Computed values

Formula & Symmetry & System & Theory & Remark & WF [eV] \\
\hline
intermetallic MgY$_{2}$Sc & P4mm & (110) face, 14.9 Å film & r2SCAN+D3(BJ)-ATM & - & 3.19 \\
intermetallic Sc$_{6}$NiZn$_{5}$ & Cmmm & (010) face, 13.9 Å film & HSE06 & - & 3.84 \\
La2Zr3Zn2 & R3m & (11-20) surface, 5.1 Å film & r2SCAN+SOC & - & 3.15 \\
intermetallic La$_{6}$NiSn$_{2}$ & Fm$\bar{3}$m & (111) face, 17.6 Å film & PBEsol & - & 2.86 \\
intermetallic La$_{4}$YGa$_{5}$ & P4/mmm & (110) face, 7.8 Å film & HSE06 & - & 3.39 \\
Pt4Ni3Ga & I4/mmm & (100) surface, 9.6 Å film & HSE06 & doubtful: the cells may be in different spin or electronic states, so their differences needn't come from the stated change & 4.72 \\
intermetallic PtAg$_{5}$ & P$\bar{6}$2m & (10$\bar{1}$0) face, 4.3 Å film & PBEsol & - & 4.56 \\
Sc2Zr3C4 & C2/m & (110) surface, 12.5 Å film & r²SCAN & - & 3.42 \\
CuAl2-type FeGe$_{2}$ & - & (100) face, 5.8 Å film & PBEsol & - & 4.54 \\
Li2ZnSi & P63/mmc & (0001) surface, 12.2 Å film & PBEsol & doubtful & 2.32 \\
Sc3Ru2Ir & - & (10-10) film, about 8 Å thick ({211} on the underlying cubic axes), with Co for the outermost Ir & PBEsol & - & 3.62 \\
intermetallic BaSrPdAg & F$\bar{4}$3m & (110) face, 16.2 Å film & HSE06 & - & 2.14 \\
Zr4GeC2As & - & (11-20) film, about 8 Å thick & r²SCAN & - & 3.48 \\
Sr6RhSb2 & - & (10-10) film, about 8 Å thick (on the ordered crystal's own axes) & HISS+SOC & - & 2.58 \\
intermetallic Pd$_{5}$Ag$_{4}$ & I4/mmm & (100) face, 16.8 Å film & HSE06 & - & 4.47 \\
sodium aluminum silicide NaAlSi & P4/nmm & (100) face, 6.2 Å film & LDA & - & 3.94 \\